1. MoTe2 in P21/m: r²SCAN+D4 barrier to sliding 3.03 meV/Å², barrier to sliding, at the harder gap if there are two 3.03 meV/Å²
2. monoclinic BiGeSe2I in No. 12: r²SCAN+D4 barrier to sliding 13.02 meV/Å²
3. trigonal Ba2CaCu2Si2 in No. 164: r²SCAN+rVV10 barrier to sliding 0.33 meV/Å², barrier to sliding, at the harder gap if there are two 0.33 meV/Å²
4. trigonal CaAu(BF4)F6 in No. 143: r²SCAN+rVV10 barrier to sliding 0.71 meV/Å², barrier to sliding, at the harder gap if there are two 0.71 meV/Å²